DFT results

According to r2SCAN+U, monoclinic RbFe₃P₃O₈F₆ in No. 15 has an average Rb Bader charge of 0.93 e, an average Fe Bader charge of 1.58 e, an average P Bader charge of 3.90 e, an average O Bader charge of -1.55 e and an average F Bader charge of -0.83 e.
At the r2SCAN+rVV10 level, K2PdBr4Cl2 in C2/m shows a hole effective mass along b of 0.72 mₑ, an effective hole mass along the crystallographic c axis of 0.88 mₑ and a hole effective mass perpendicular to the bc plane of 35 mₑ.
At the r²SCAN level, orthorhombic La₃CuSn₂ in No. 62 shows a dNN(Cu–Sn) of 2.73 Å, a dNN(La–Cu) of 3.16 Å and a dNN(La–Sn) of 3.30 Å.
At the r2SCAN+U+rVV10 level, monoclinic CsK₂MnCl₆ in No. 14 shows a magnetization M of 0.40 μB per atom.
According to r²SCAN, Fe3Pt in Pmmm has a real dielectric function ε1(633 nm) of -3.7 and a dielectric loss factor ε″ at 633 nm wavelength of 22.
At the r²SCAN level, hexagonal CeNi₅ in No. 191 shows a CIELAB lightness L* of 84, a CIE 1976 a* coordinate of -1, a CIELAB b* (+ yellow, − blue) of 2 and a C* of 2.
According to r2SCAN+rVV10, RbAmTe2 in R-3m has a density of states at the Fermi level with spin-orbit coupling of 0.78 per eV per atom.
At the r2SCAN+rVV10 level, tetragonal Y₃Ru₂ in No. 139 shows an average Y Bader charge of 1.33 e and an average Ru Bader charge of -1.99 e.
At the r²SCAN level, tetragonal Ca₂Pt₄Sn₃Sb in No. 115 shows a calcium electric field gradient (Vzz) of 0.36 ×10²¹ V/m², an EFG asymmetry parameter η at the Ca site of 0.89, a Ca quadrupolar coupling constant CQ (absolute value) of 0.355 MHz, a Ca NQR frequency ν_NQR (highest line) of 0.070 MHz, an antimony electric field gradient (Vzz) of -13.2 ×10²¹ V/m² and an EFG asymmetry parameter η at the Sb site of 0.00.
According to HSE06, triclinic Gd(SeO₃)F in No. 2 has a theoretical smallest valence-to-conduction band separation at the same k-point of 5.82 eV.
At the r²SCAN level, orthorhombic MgPdAl in No. 62 shows an average Mg Bader charge of 1.58 e, an average Pd Bader charge of -2.87 e and an average Al Bader charge of 1.29 e.
At the r²SCAN level, monoclinic MgCd(NO₂)₄·2H₂O in No. 15 shows a bulk modulus of 26 GPa.
At the r²SCAN level, hexagonal Zr₆CuP₂ in No. 189 shows a theoretical band gap Eg of 0.00 eV.
According to r2SCAN+U, YW2MoO8 in P2/c has a VB1–VB2 splitting in the spin channel of the VBM of 0.00 eV.
According to r²SCAN, rhombohedral SrAg₃Au₈ in No. 160 has a formation enthalpy of -0.22 eV atom⁻¹.
According to r²SCAN, hexagonal ScCo₆Ge₆ in No. 189 has a shear modulus G of 108 GPa, an E-modulus of 268 GPa, a Poisson ratio of 0.24, a volumetric mass density of 8.31 g/cm³, a modulus of hydrostatic compression of 171 GPa and a Ranganathan–Ostoja-Starzewski anisotropy index of 0.27.
At the r²SCAN level, BaIr3Ga2 in P6/mmm shows a hyperbolic window width of 0.00 eV and a mean imaginary part of the interband dielectric function from 800 to 2500 nm of 38.
At the r²SCAN level, tetragonal TiNi₁₅Ge₄ in No. 123 shows a number of electrons in occupied 3d states per Ti atom of 2.9, an occupied Ti 3d band center relative to the Fermi level of -2.78 eV, a number of electrons in occupied 3d states per Ni atom of 8.9, an occupied Ni 3d band center relative to the Fermi level of -2.01 eV, a number of electrons in occupied 4s states per Ge atom of 1.5 and an occupied Ge 4s band center relative to the Fermi level of -9.82 eV.
According to r²SCAN, tetragonal PdPtZn₆ in No. 123 has a formation enthalpy of -0.38 eV atom⁻¹.
According to r2SCAN shifted to the HSE06 gap, orthorhombic RaSi₆N₈ in No. 44 has an a-axis refractive index at 589 nm of 2.08, a refractive index n along [010] at λ = 589 nm of 2.10 and a RI at 589 nm (along c) of 2.12.
At the r²SCAN level, orthorhombic Fe₅RuIr₆ in No. 71 shows a ħω_p of 4.05 eV, a vF,rms of 3.55 ×10⁵ m/s, a figure of merit ρ0λ of 11.8 ×10⁻¹⁶ Ω m², a lowest free-carrier plasma energy of 3.41 eV, a maximum Drude plasma frequency of 4.48 eV and a ρ0λ along the best axis of 9.55 ×10⁻¹⁶ Ω m².
According to r2SCAN+rVV10, tetragonal SrCa₂AsCl₃ in No. 123 has a strontium electric field gradient (Vzz) of -8.70 ×10²¹ V/m², an EFG asymmetry parameter η at the Sr site of 0.00, a Sr quadrupolar coupling constant CQ (absolute value) of 64.2 MHz, a Sr NQR frequency ν_NQR (highest line) of 10.7 MHz, a calcium electric field gradient (Vzz) of -5.36 ×10²¹ V/m² and an EFG asymmetry parameter η at the Ca site of 0.16.
At the r²SCAN level, tetragonal ScMnRh₆ in No. 123 shows a formation enthalpy of -0.42 eV atom⁻¹.
According to r²SCAN, Ca2Ni4SnSi in P-3m1 has a position of the reflectivity dip of 550 nm and a reflectivity at the dip of 43 %.